Computed values

According to hybrid DFT (HSE06), Ti_Zr (site 1 of 2) in Zr4C2TeSe (No. 187) (substitution level 1/16) has a ΔE_sub of 0.71 eV.
Experiment gives undoped SiO2 (phase not stated) a band gap of 9.0 eV (300 K). According to hybrid DFT (HSE06), Se substituting for O (site 2 of 8) in SiO2 (C2/m) (1 in 24) has a calculated width of the largest electronic gap close to E_F of 5.335 eV and a calculated energy gap between occupied and unoccupied states of 5.335 eV.
At the DFT (r2SCAN) level, a (110) slab of Zn2SnSiN4 (No. 31) (film 8.4 angstroms in thickness) shows an ionization energy of 4.82 eV.
At the hybrid DFT (HSE06) level, Pb6HfO8 (Fm-3m) shows a formation enthalpy of -1.41 eV per atom.
At the r2SCAN+D3(BJ) level, Zr2TaSeS4Te (No. 8) shows a density of electronic states g(E) within roughly 0.4 eV on either side of the Fermi level of 0.376 states/eV per atom, a G_H of 23.17 GPa, a Young's modulus E in the Hill approximation of 56.62 GPa, a ΔH_mix relative to Zr2TaSe5Te (Cm) and Zr2TaS5Te (Cm) of -3.936 meV/atom and a Poisson's ratio (Hill) of 0.222.
According to HSE06+D3(BJ), Cd5STe4 (Cm) has a calculated width of the largest electronic gap close to E_F of 1.105 eV and a calculated energy gap between occupied and unoccupied states of 1.105 eV.
At the DFT (r2SCAN) level, Sr2CaPt7Si2 (No. 12) shows a unit-cell edge length a of 9.709 Å, a cell length b of 5.609 Å and a lattice parameter c of 8.856 Å.
According to N12, B_Si in zircon-type ZrSiO4 (substitution level 1/8) has a ΔE_sub of 3.75 eV.
At the DFT (r2SCAN) level, Sb_Sn in Pd3Sn2S2 (No. 199) (substitution level 1/8) shows a density of electronic states g(E) within roughly 0.4 eV on either side of the Fermi level of 0.329 states/eV per atom.
According to MS1, a (001) slab of CrPd4 (No. 87) (film 3.9 angstroms in thickness) (remark: not the ground state) has a density of electronic states g(E) within roughly 0.2 eV on either side of the Fermi level of 1.115 states/eV per atom, a DOS spin polarization near E_F of 60.35 % and a largest atomic spin magnetic moment of 3.539 Bohr magnetons.
According to DFT (r2SCAN), NaMn3O6 (No. 12) has a shortest interatomic contact of 1.905 Å.
At the DFT (r2SCAN) level, a neutral Cd vacancy in a sheet of CdCl2 (36-atom cell) shows a vertical distance between the top and bottom atoms of 2.930 Å, a mean outward displacement of first-shell atoms from the defect site of 0.033 Å and a largest displacement magnitude among host-lattice atoms of 0.057 Å.